Calculated properties

CaAgI5Br (P1) by HSE06 -> heat of formation -0.79 eV per atom
AgAuCu2 (No. 10) by PBEsol -> heat of formation 0.06 eV per atom
C2F4S2 (No. 14) by mBEEF (remark: doubtful: it includes the strain energy of another functional's geometry) -> heat of formation -1.03 eV per atom
Au4CaP2 (No. 166) by HSE06 -> heat of formation -0.25 eV per atom